| formula | space group | system | method | remark | ⁷⁵As NQCC [MHz] | atomic spin population (Voronoi partitioning) [electrons] |
|---|---|---|---|---|---|---|
| zinc-blende AsGa | - | Ga(As)–Ga(As), charge +1, spin 1/2, about Cs symmetry, nucleus: As with 4 Ga at 2.45 to 2.47 Å, 3.39 Å from the atom with the most spin, mean of 2 alike | r2SCAN on HSE06 geometries | the ground state is unsure | 45.4 | 0.058 |
| alpha-quartz SiO2 | P3221 | As on Si's site next to Ga on Si's site, charge -1, spin 1/2, about C1 symmetry, nucleus: As with 4 O at 1.69 to 1.88 Å, part of the defect and with the most spin | DD-PBE0 on HSE06 geometries | this charge is never the stable one | -142 | 0.390 |
| wurtzite GaN | No. 186 | As(N)–Mn(Ga), charge -1, spin 5/2, about C3v symmetry, nucleus: As with 3 Ga at 2.25 Å and 1 Mn at 2.35 Å, part of the defect, 2.35 Å from the atom with the most spin | DD-PBE0 on HSE06 geometries | - | -43.3 | 0.055 |